formula, symmetry, system, functional, remark, result, measured
C11b Ni2Ta, -, at a pressure of 5 GPa, WC, -, density of states within about 0.2 eV of the Fermi level 0.439 states/eV per atom; mean Fermi velocity 4.196 10⁵ m/s, -
inverse Heusler CoMn2Si, "F-43m, No. 216", -, DFT (LDA), -, density of states within about 0.2 eV of the Fermi level 0.823 states/eV per atom; mean Fermi velocity 1.335 10⁵ m/s; spin polarisation near the Fermi level 91.76 %; largest spin moment on one atom 2.369 μB, -
CuGaSeTe, P3m1, -, PBEsol+D3(BJ), -, density of states within about 0.2 eV of the Fermi level 0.531 states/eV per atom, -
Cu3Au-type PtNi3, -, -, DFT-PBE, -, density of states within about 0.2 eV of the Fermi level 1.558 states/eV per atom; spin polarisation near the Fermi level -73.74 %; largest spin moment on one atom 0.734 μB, -
ZrTi2VSi4, Pmm2, -, DFT-r2SCAN, -, density of states within about 0.2 eV of the Fermi level 0.498 states/eV per atom, -
LaFePtSi2, I-4m2, -, RPBE, -, density of states within about 0.2 eV of the Fermi level 0.605 states/eV per atom, -
SnGaFe6, "P4/mmm, No. 123", at a pressure of 10 GPa, DFT-r2SCAN, -, density of states within about 0.2 eV of the Fermi level 0.408 states/eV per atom; spin polarisation near the Fermi level -3.26 %; largest spin moment on one atom 2.534 μB, -
SnTaTe4, -, "2D form, biaxial in-plane strain ε = +3%", DFT-PBEsol, -, "density of states within about 0.2 eV of the Fermi level 0.360 states/eV per atom; energy relative to the unstrained cell 14.56 meV/atom; mean in-plane stress, positive in tension 1.552 N/m", -
Pd2ZrSrAs2, "R3m, No. 160", -, vdW-DF, -, density of states within about 0.2 eV of the Fermi level 0.089 states/eV per atom, -
BiGaNi2, "Pmn21, No. 31", "+1.6% biaxial strain parallel to (001), zero out-of-plane strain", DFT-PBE, -, "density of states within about 0.2 eV of the Fermi level 0.612 states/eV per atom; energy relative to the unstrained cell 4.681 meV/atom; mean in-plane stress, positive in tension 2.978 GPa", -
Zn2NaGe2, "I4/mmm, No. 139", uniaxially strained by -2% along [001], DFT (LDA), -, "density of states within about 0.2 eV of the Fermi level 0.189 states/eV per atom; energy relative to the unstrained cell 3.366 meV/atom; uniaxial stress, positive in tension -2.686 GPa", -
BaIr2P2, I4/mmm, -, DFT-r2SCAN, -, density of states within about 0.2 eV of the Fermi level 0.469 states/eV per atom, -
L21 GaCo2Mn, -, -, revPBE, -, density of states within about 0.2 eV of the Fermi level 0.535 states/eV per atom; mean Fermi velocity 1.970 10⁵ m/s; spin polarisation near the Fermi level 74.48 %; largest spin moment on one atom 2.633 μB, "ordered moment 3 μB (L21, for Mn)"
AlGa, "C2/m, No. 12", -, DFT-PBE, "doubtful: the k-mesh, or the interpolation on it, may be too coarse", density of states within about 0.2 eV of the Fermi level 0.380 states/eV per atom, -
Pd2TaHfSi4, "Pm, No. 6", -, DFT-r2SCAN, -, density of states within about 0.2 eV of the Fermi level 0.287 states/eV per atom, -
Sn2Cu3Ni3, "Pmm2, No. 25", -, DFT-PBE, -, density of states within about 0.2 eV of the Fermi level 0.518 states/eV per atom, -
Au4Cl3Br, P4/mmm, -, PW91, doubtful, density of states within about 0.2 eV of the Fermi level 0.224 states/eV per atom, -
Mg3Hg, Pm-3m, -, DFT-PBE, -, density of states within about 0.2 eV of the Fermi level 0.389 states/eV per atom; shear modulus (Hill average) 22.93 GPa; Young's modulus (Hill average) 60.13 GPa; elastic constant C11 74.24 GPa; elastic constant C12 42.46 GPa; elastic constant C44 29.32 GPa, -
rock-salt ErSb, Fm-3m, "+2% biaxial strain in the (111) plane, other dimensions held", DFT-PBE, -, "density of states within about 0.2 eV of the Fermi level 2.289 states/eV per atom; mean Fermi velocity 1.090 10⁵ m/s; spin polarisation near the Fermi level -77.76 %; largest spin moment on one atom 2.597 μB; energy relative to the unstrained cell -103.9 meV/atom; mean in-plane stress, positive in tension 2.084 GPa", unstrained ErSb (Fm-3m): ordered moment 7 μB (for Er)
Zn2Au, "Fm-3m, No. 225", in the AuAl2 lattice, DFT-PBE, -, density of states within about 0.2 eV of the Fermi level 0.367 states/eV per atom; mean Fermi velocity 11.17 10⁵ m/s, -
PtHfSe4, "C2/m, No. 12", -1% biaxial strain parallel to (100), rev-vdW-DF2, -, "density of states within about 0.2 eV of the Fermi level 0.146 states/eV per atom; energy relative to the unstrained cell 1.716 meV/atom; mean in-plane stress, positive in tension -1.105 GPa", -
Sn2In2Ag, "Fmm2, No. 42", -, BLYP, -, density of states within about 0.2 eV of the Fermi level 0.475 states/eV per atom, -
hcp titanium, -, -, DFT-PBEsol, -, density of states within about 0.2 eV of the Fermi level 1.066 states/eV per atom; mean Fermi velocity 2.748 10⁵ m/s; shear modulus (Hill average) 45.26 GPa; Young's modulus (Hill average) 120.5 GPa; elastic constant C11 180.0 GPa; elastic constant C12 92.88 GPa, "shear modulus 45 GPa (298 K, annealed), Young's modulus 106 GPa (99.8-99.9% pure), C11 162.4 GPa (α, hexagonal close-packed, single crystal, 298 K, adiabatic), C12 90 GPa (α (hcp), single crystal, 298 K)"
Li2AlGa2As, P3m1, "+3% biaxial strain in the (10-10) plane, other dimensions held", RPBE, -, density of states within about 0.2 eV of the Fermi level 0.201 states/eV per atom, -
Si2GeSn, "Pmm2, No. 25", -, revPBE, -, density of states within about 0.2 eV of the Fermi level 0.104 states/eV per atom, -
Cu6PtCo, "P-6m2, No. 187", -, DFT (LDA), -, density of states within about 0.2 eV of the Fermi level 0.848 states/eV per atom; spin polarisation near the Fermi level -58.33 %; largest spin moment on one atom 1.334 μB, -
Ni2GeSi, "Pmn21, No. 31", uniaxially strained by -1% along [100], DFT-PBE, -, "density of states within about 0.2 eV of the Fermi level 0.282 states/eV per atom; energy relative to the unstrained cell 0.406 meV/atom; uniaxial stress, positive in tension -0.880 GPa", -
Ge2Al2Te5, "P-3m1, No. 164", "+2.4% biaxial strain parallel to (0001), zero out-of-plane strain", DFT (LDA), doubtful, density of states within about 0.2 eV of the Fermi level 0.130 states/eV per atom, -
VZrN2, "R-3m, No. 166", -, DFT-PBEsol, -, density of states within about 0.2 eV of the Fermi level 0.481 states/eV per atom; mean Fermi velocity 4.531 10⁵ m/s, -
W3Ta3N4, "P4mm, No. 99", "+2.25% strain along [001], no Poisson relaxation", optB88-vdW, -, "density of states within about 0.2 eV of the Fermi level 0.284 states/eV per atom; energy relative to the unstrained cell 8.690 meV/atom; uniaxial stress, positive in tension 10.27 GPa", -
AgAsSe2, "R-3m, No. 166", -, DFT-PBEsol, -, density of states within about 0.2 eV of the Fermi level 0.155 states/eV per atom; mean Fermi velocity 5.098 10⁵ m/s, -
ZrN, P-6m2, -, DFT-PBEsol, -, density of states within about 0.2 eV of the Fermi level 0.739 states/eV per atom; mean Fermi velocity 3.203 10⁵ m/s; energy relative to the rocksalt structure 405.7 meV/atom, -